Simulation summary

We ran RPBE//r2SCAN+rVV10 on the reaction O-WF5* + NH3 → O-WF4(NH2)* + HF (co-reactant's ligand exchange; following O-H* + WF6 → O-WF5* + HF; the grafted W is bonded to one O of the surface) on hydroxylated α-cristobalite SiO2(101) with 4.9 single silanols per nm² (A = 1.63 nm² per surface cell) (remark: not checked against measurements) and found that its energy of adsorption before reaction, with negative values for bound states is -0.04 eV and its reaction energy from separated reactants to separated products, best site found is 0.55 eV. When an F atom (bonded to Al of the surface) of reacted CF2 (split into CF (on Al and O) and F (on Al)) on Al2O3(0001) (α phase, clean surface) (surface coverage 0.73 nm⁻²) is calculated with r2SCAN ΔSCF on r2SCAN+rVV10 geometries (remark: its lab check passed, but had no case like this; other products may be lower), the F 1s core ionization energy (relative to the vacuum level of the surface with no adsorbate, calibrated using one experimental peak) is 689.67 eV. When (benzene)(1,3-cyclohexadiene)ruthenium adsorbed on a full inhibitor layer of acetylacetone (enol) (bound by Hacac → C5H7O2* + ½ H2; 2.5 per nm²), less one molecule per cell, on bare ruthenium(0001) (A = 1.57 nm² per cell) is calculated with transition-state theory on r2SCAN+rVV10 (remark: not checked against measurements; with estimated vibrations), the activation energy for molecular desorption from the Arrhenius equation at 250 °C is 0.87 eV, the log10 of the prefactor of molecular desorption in s⁻¹ at 250 °C is 17.9, the log10 of the rate constant for non-dissociative desorption in s⁻¹ at 150 °C is 7.5, the log10 of the rate constant for non-dissociative desorption in s⁻¹ at 250 °C is 9.5 and the log10 of the rate constant for non-dissociative desorption in s⁻¹ at 350 °C is 10.8. When the reaction GeH4(g) → GeH3* + H* (dissociative adsorption) at neighbouring atoms of two dimers in one row (bare Si and bare Si) on clean Si(001)-2x1 (A = 2.36 nm² per surface cell) is calculated with RPBE//r2SCAN+rVV10 (remark: r2SCAN+rVV10 missed its lab check on barriers), the transition-state energy relative to the adsorbed state is 0.40 eV and the transition state energy with respect to the isolated reactants is 0.36 eV. We ran r2SCAN+rVV10 on the 180° domain wall on (10-10) in wurtzite ZnSe (the zigzag inversion boundary IDB*) and found that its ⟨d(Zn)⟩ in the domain interior is 2.444 Å, its mean Zn bond length at the domain wall is 2.441 Å and its mean bond length lav of Zn at the top of the barrier to domain-wall motion is 2.423 Å. When Ag_Ga in InGaZnO4 (IGZO) in No. 10 (Ga and Zn ordered in rows, charge +1, spin 1/2, about Cs symmetry, nucleus: O with 1 Ag at 1.97 Å and 3 In at 2.23 to 2.37 Å, 3.09 Å from the atom with the most spin) is calculated with DD-PBE0 on HSE06 geometries, the ¹⁷O Fermi contact term is -3.38 MHz, the b(¹⁷O) in A∥ = a + 2b is -5.26 MHz, the e²qQ/h for ¹⁷O is -8.01 MHz and the ∫(ρ↑ − ρ↓) dV over the atom's Voronoi cell is 0.003 electrons. When the elementary step AlH3F* + * → AlH2F* + H* on Al3Ta(110) with Al termination is calculated with optB88-vdW//rev-vdW-DF2 (remark: this method puts whole depositions too far uphill), the reaction energy with each species adsorbed separately is 0.05 eV. When the H_i-Al_Hf associate in baddeleyite-type hafnium oxide (charge 0, C1 symmetry, local vibrational mode: the highest of 2, mainly a stretch of O-H) is calculated with r2SCAN, the H→D isotope shift of the defect's harmonic vibrational frequency is -989.2 cm-1, the harmonic frequency ratio r = ω(H)/ω(D) for deuterium substitution of the defect's hydrogen is 1.376 and the Δω_harm (¹⁶O → ¹⁸O at an O site 0.97 Å from the defect H) is -11.2 cm-1.